Calculated properties

RhCo3Ni2Al6 in Fmmm by v2-sregTM => electronic density of states near the Fermi level (within about 0.4 eV) 0.359 states/eV per atom, spin polarisation near the Fermi level 9.88 %, largest on-site spin moment 0.931 μ_B
tetragonal Ti5HfN6 in P4/mmm, #123, neutral Ti antisite on the Hf site (Ti_Hf), cell size N_atoms = 48 by DFT (r2SCAN) => electronic density of states near the Fermi level (within about 0.4 eV) 0.417 states/eV per atom
IrNiSi4 in R-3m by DFT (LDA) => electronic density of states near the Fermi level (within about 0.4 eV) 0.255 states/eV per atom
MnFeIr2Co2Ga2 in P-4m2, Cr substituting for Fe, 1 in 4 by DFT-PBEsol => electronic density of states near the Fermi level (within about 0.4 eV) 0.551 states/eV per atom, spin polarisation near the Fermi level 49.62 %, total magnetization of the cell 34.27 μ_B, largest on-site spin moment 3.081 μ_B
tetragonal Cu3Sr2Se2O2 in I4/mmm, #139, neutral missing Sr atom (v_Sr), cell size N_atoms = 36 by DFT (r2SCAN) (remark: doubtful: a missing or small moment may come from starting with too little spin, or none) => electronic density of states near the Fermi level (within about 0.4 eV) 0.396 states/eV per atom
Pd2Ge in P31m by rev-vdW-DF2 => electronic density of states near the Fermi level (within about 0.4 eV) 0.239 states/eV per atom
K2NaZnF6 in I4/m, Sr substituting for K, 1 in 6 by DFT-PBEsol => electronic density of states near the Fermi level (within about 0.4 eV) 0.533 states/eV per atom
tetragonal Al2NiO4 in I41/amd, #141, substitutional Ta impurity at the Ni site (Ta_Ni), site fraction 1/4 by hybrid DFT (HSE06) => electronic density of states near the Fermi level (within about 0.4 eV) 0.000 states/eV per atom, total magnetization of the cell 3 μ_B, largest on-site spin moment 1.445 μ_B
monoclinic Ni8PtCoFe2 in P2/m, #10 by DFT (r2SCAN) => electronic density of states near the Fermi level (within about 0.4 eV) 0.813 states/eV per atom, spin polarisation near the Fermi level -61.30 %, largest on-site spin moment 3.072 μ_B
orthorhombic AlPd2Pt in Fmmm, #69, neutral Pt antisite on the Al site (Pt_Al), cell size N_atoms = 32 by OFR2 => electronic density of states near the Fermi level (within about 0.4 eV) 0.750 states/eV per atom
tetragonal Ga2InZr2 in P4/mbm, #127, substitutional Al impurity at the Ga site (Al_Ga), site fraction 1/12 by DFT-PBEsol => electronic density of states near the Fermi level (within about 0.4 eV) 0.482 states/eV per atom
trigonal Ni3Co8Ir in P3m1, #156, substitutional Mn impurity at the Ni site (Mn_Ni) (site 3 of 3), Mn doping level: 16.7% by DFT-PBEsol => electronic density of states near the Fermi level (within about 0.4 eV) 1.131 states/eV per atom, spin polarisation near the Fermi level -36.05 %, total magnetization of the cell 28.51 μ_B, largest on-site spin moment 1.704 μ_B